Calculated properties

surface reaction SiH2I* → SiH2* + I* on the Si-terminated MnP-type RhSi(011) surface (axes b < a < c) by rev-vdW-DF2 → Si-I distance in the transition state (breaking bond) 2.97 Å, magnitude of the transition state's imaginary frequency (rigid slab) 30 cm-1, net Bader charge on the adsorbate in the transition state 0.11 e, zero-point correction to the forward barrier -0.01 eV
the reaction SiIOCH(CH2N(CH3)2)(CH3)* → SiOCH(CH2N(CH3)2)(CH3)* + I* on Ni-terminated δ-Ni2Si(100) (axes b < a < c) by rev-vdW-DF2 (remark: the saddle is mainly another motion than the bond's breaking) → Si-I distance in the transition state (breaking bond) 2.76 Å, magnitude of the transition state's imaginary frequency (rigid slab) 22 cm-1, net Bader charge on the adsorbate in the transition state 0.27 e, zero-point correction to the forward barrier -0.02 eV